Calculated properties

Formula & Symmetry & System & Theory & Calculated lowest direct bandgap [eV] \\
\hline
vacancy-ordered double perovskite Cs2SnBr6 & Fm-3m & on the r2SCAN+rVV10 structure & r2SCANh & 2.32 \\